DFT results

- CaLa₂Pd₃ (space group P4/mmm, tetragonal): r2SCAN 450 nm reflectance 46 %, 550 nm reflectance 52 %, 633 nm reflectance 54 %, 650 nm reflectance 54 %
- Ir₃La₂Mn (space group R3̄m, rhombohedral): r2SCAN volume 19.1 A^3/atom
- Rb4PtSi2O7 (space group P-1): r2SCAN ΔE_hull 2 meV atom⁻¹, E_coh per atom 4.92 eV per atom, mass per unit volume 4.41 g/cm3, heat of formation with spin-orbit effects included -2.213 eV per atom
- wadeite-type O₉Rb₂Si₃Ti: r2SCAN number of 4p electrons per rubidium atom in filled states 6.0, occupied Rb 4p band centre relative to the VBM -8.71 eV, number of 3d electrons per titanium atom in filled states 1.9, occupied Ti 3d band centre relative to the VBM -3.28 eV, number of 3p electrons per silicon atom in filled states 0.9, occupied Si 3p band centre relative to the VBM -4.36 eV
- TiAuZn4 (space group P6/mmm): r2SCAN ε′(633 nm) 1.2, imaginary part of the relative permittivity at 633 nm 13
- MgFeRh2 (space group Fm-3m): r2SCAN Mg magnetic moment -0.04 μ_B, Fe magnetic moment 3.42 μ_B, Rh magnetic moment 0.64 μ_B
- γ-F₆Na₂Zr: HSE06 theoretical energy gap 8.79 eV
- AuCs₂NiO₄ (space group Fdd2, orthorhombic): r2SCAN+U+rVV10 ΔHf -0.98 eV per atom
- Ir₂Mg₂Sn (space group C2/c, monoclinic): r2SCAN ΔHf -0.34 eV per atom
- AgFr₅O₂Se (space group P4/mmm, tetragonal): r2SCAN+rVV10 in-plane (ab) electron effective mass 0.53 m_0, me*[001] 0.34 m_0
- AgCa₂Pd (space group P4/mmm, tetragonal): r2SCAN elastic shear modulus 22.0 GPa, modulus of elasticity 57.4 GPa, Poisson ratio (ν) 0.30, mass per unit volume 5.25 g/cm3, bulk modulus 48.7 GPa, universal anisotropy factor AU 0.05
- MnTiTeO6 (space group P-31c): r2SCAN+U size of the O NMR quadrupolar coupling CQ 5.86 MHz, position of the highest-frequency peak in the oxygen NQR spectrum 1.66 MHz